Calculated properties

When MgZnO₂:H (space group Pmc2₁) with H substituting 3.12% of O, [H_O] = 1.3×10²¹ cm⁻³ (ordered alloy, periodic array of neutral dopants, site beside 2 Mg and 2 Zn, at the undoped r2SCAN lattice, site symmetry m, no spin-orbit coupling) is calculated with HSE06 on r²SCAN geometries (remark: this method missed its lab check; another form is close in energy, and other methods may prefer it), the optical effective mass along a (undoped host with as many electrons in rigid bands) is 0.480 m_e, the optical effective mass along b (undoped host with as many electrons in rigid bands) is 0.496 m_e and the optical effective mass along c (undoped host with as many electrons in rigid bands) is 0.488 m_e.

We ran HSE06 on r²SCAN geometries on MgZnO₂:Cl (space group Pmc2₁) with Cl substituting 3.12% of O, [Cl_O] = 1.3×10²¹ cm⁻³ (ordered alloy, periodic array of neutral dopants, site beside 2 Mg and 2 Zn, at the undoped r2SCAN lattice, site symmetry m, no spin-orbit coupling) (remark: this method missed its lab check; another form is close in energy, and other methods may prefer it) and found that its optical effective mass along a (undoped host with as many electrons in rigid bands) is 0.480 m_e, its optical effective mass along b (undoped host with as many electrons in rigid bands) is 0.496 m_e and its optical effective mass along c (undoped host with as many electrons in rigid bands) is 0.488 m_e.

We ran HSE06 on r²SCAN geometries on β-Ga2O3 (C2/m) with Ta on 4.17% of the Ga sites (1.6×10²¹ cm⁻³) (periodic array of neutral dopants, site beside 6 O, at the undoped r2SCAN lattice, site symmetry m, no spin-orbit coupling) (remark: this method missed its lab check) and found that its optical effective mass along a (undoped host with as many electrons in rigid bands) is 0.482 m_e, its optical effective mass along b (undoped host with as many electrons in rigid bands) is 0.460 m_e and its optical effective mass normal to a and b (undoped host with as many electrons in rigid bands) is 0.457 m_e.